First-principles data

| compound | case | method | remark | result |
|---|---|---|---|---|
| C-type scandium oxide | Na hopping between interstitial positions, path: the lowest for long-range travel, charge +1 | r2SCAN meta-GGA | a rival form or path lies close; not checked against measurements | migration energy E<sub>m</sub> at ΔV/V<sub>0</sub> = -1.5% (hydrostatic) 1.664 eV; migration energy E<sub>m</sub> at ΔV/V<sub>0</sub> = +1.5% (hydrostatic) 1.486 eV; minimum hopping barrier among orientations at ε<sub>biaxial</sub> = -2% in the (001) plane 1.576 eV; minimum hopping barrier among orientations at ε<sub>biaxial</sub> = +2% in the (001) plane 1.265 eV; migration energy at -1% strain under uniaxial stress along [110], most favorable orientation 1.534 eV; migration energy at +1% strain under uniaxial stress along [110], most favorable orientation 1.472 eV |
| cubic lanthanum oxide | substitutional Si on the La site (SiLa), Wyckoff position 24d, 6 O neighbors, mean distance 2.45 Å, chemical potentials referenced to the elemental phases (Δμ<sub>i</sub> = 0) | rev-vdW-DF2 with HSE06 band edges | not checked against measurements | defect formation energy at mid-gap 2.75 eV; most stable charge state with the Fermi level at midgap 1 e |
| chlorine at the Σ5 [001](210) symmetrical tilt grain boundary in fcc iridium | substitutional solute on the Ir site, 6.05 atoms nm⁻² | r2SCAN + Landauer transport | this method missed its lab check on pure metals' clean boundaries | increase in resistance-area product over the clean boundary 0.34 fΩ m²; AR 0.798 fΩ m²; electron reflection coefficient R (mean) 62.1 %; specific Landauer conductance (per unit area) 0.7779 ×10¹⁵ S/m² |
| low-cristobalite SiO<sub>2</sub>(101) (single-silanol coverage: 4.9 nm⁻²) | band of the Si-O stretch of OH bonded to Hf and Si (mixed with the motion of the slab's own bonds; one mode per cell) at the reacting site after the step Hf-O-H* + SiCl4 → Hf-O-SiCl3* + HCl (earlier: HfCl4 binds at O-H and loses Cl as HCl, then H2O replaces the grafted group's Cl with OH, releasing HCl (three times)), 1.6 nm² surface cell | r2SCAN+rVV10 | such values missed their lab check in r2SCAN+rVV10; the product may have lower forms | vibrational frequency in the harmonic approximation 841 cm⁻¹; harmonic wavenumber with deuterium substituted for hydrogen 854 cm⁻¹ |